1. PdFe in P4/mmm, #123, with the lattice vectors of NiFe: r2SCAN+rVV10 magnetic moment 1.6 μB per atom; vs measured: unstrained PdFe (disordered fcc, Fm-3m): saturation moment per atom 1.5 μB (298 K, atomically disordered)
2. Nb$_{8}$MnOs$_{6}$ in Cmm2, #35: PBE magnetic moment 0.0 μB per atom
3. Au$_{4}$Co$_{5}$Sn$_{3}$ in P3m1, #156: PW91 magnetic moment 0.5 μB per atom
4. Fe$_{2}$PtPd in Pmm2, #25: PW91 magnetic moment 1.6 μB per atom